DFT results

| Formula | Space group | Case | Theory | Ionization potential [eV] |
|---|---|---|---|---|
| beta-zirconium diiodide | - | two-dimensional structure, layer count 1 | HSE06@PBE | 4.19 |
| ordered Sn0.5Ge0.5O2 | Pmn21, orthorhombic | (100) surface plane, 4.6 Å thick | GGA-PBEsol | 6.78 |